clean Mo(110), ordered monolayer of the carboxylic acid C13H10O2 (R-COOH → RCOO* + ½ H2, R = biphenyl-4-yl), molecular coverage 3.58 nm⁻², 1 per periodic cell; BEEF-vdW on rev-vdW-DF2 geometries (remark: this kind of calculation missed its lab check; such changes were mostly too negative; a carboxylate has bent over, and binds through its carbon too); change in work function on coating: -0.64 eV
a shorted capacitor of tetragonal (P4mm) PbTiO3 (001) between Rh-ended RhAl(001) electrodes, 16 cation planes thick, ending in TiO2 below and PbO above, CsCl-type RhAl strained to fit the film, abrupt single-domain model, polarized away from the top interface, planes counted from the interface that the polarization points away from; r2SCAN+rVV10 (remark: not checked against measurements; the electrode is strained by up to 7.8%); density of states at the Fermi level in cation plane 13: 0.0041 per eV per cation; density of states at the Fermi level in cation plane 14: 0.37 per eV per cation; density of states at the Fermi level in cation plane 15: 0.041 per eV per cation; density of states at the Fermi level in cation plane 16: 0.40 per eV per cation
amorphous In-Ga-Zn oxide (In:Ga:Zn = 5:1:6), Zn atom (bonded to 4 O; 3.42 Å from the defect) at an O vacancy holding two H (charge 0; as two H on metals; the missing O was bonded to 2 In and 1 Ga; nearest metals Ga at 1.8 Å, In at 2.1 Å, Zn at 3.0 Å, In at 3.2 Å and Zn at 3.4 Å); HSE06 on r2SCAN geometries (remark: such values missed their lab check; a learned potential made the glass; includes a lasting rearrangement of the glass); quadrupole coupling C_Q of ⁶⁷Zn: 23.9 MHz
a-InGaO (In:Ga = 1:1), In atom (bonded to 5 O and 1 H; to 6 O without the defect; 2.13 Å from the defect) at an O vacancy holding one H (charge +1; as H on metal; the missing O was bonded to 1 In and 2 Ga; nearest metals Ga at 1.8 Å, Ga at 2.2 Å, In at 2.5 Å, Ga at 2.8 Å and In at 3.6 Å); DFT (r2SCAN) (remark: not checked against measurements; a learned potential made the glass; without the cell's charged background, about 0.2 eV higher per unit of positive charge; with the core hole its sign may differ); initial-state In 1s binding-energy shift (relative to its element's mean in the defect-free film): 0.40 eV; initial-state In 1s binding-energy shift (relative to the same atom without the defect): 0.08 eV
hydroxylated α-Al₂O₃(0001) surface with 15.3 bridging OH groups per nm², surface Al atom (bonded to 5 O; 1.4 Å below the adsorbate-free surface's top heavy atom) beside intact adsorbed SnF4, θ = 0.73 nm⁻²; HSE06 ΔSCF on r2SCAN+rVV10 geometries (remark: its lab check passed, but had no case like this; its calibration, in a metal, may not carry over; at best metastable, as a reacted form is lower; a bond of the surface opens); core-level Al 2p3/2 binding energy (from the vacuum level of the adsorbate-free surface, calibrated to one measured line): 77.89 eV
gas-phase reaction SiH2Br2 + NH3 → SiH2Br(NH2) + HBr; ωB97M-V//PBE0-D3(BJ) in PySCF; reaction enthalpy at 298 K: 20.5 kJ/mol
gas-phase dissociative ionization e⁻ + SiH3Ph → SiH2Ph + H⁺ + 2 e⁻; PBE0-D3(BJ)//ωB97X-D3(BJ) (remark: not checked against measurements); thermochemical threshold energy at 0 K: 17.25 eV
reorganized amorphous Si₃N₄ surface with NH₂ and NH terminations after HCl adsorption to a coverage of 0.9 nm⁻², periodic surface cell, 1.16 nm² in area; rev-vdW-DF2//r2SCAN+rVV10 (remark: a rebuilt layer, which a real surface needn't reach; one patch of a glass that a learned potential made); shift of the vacuum level from the unmodified surface (against the potential deep in the slab): -0.03 eV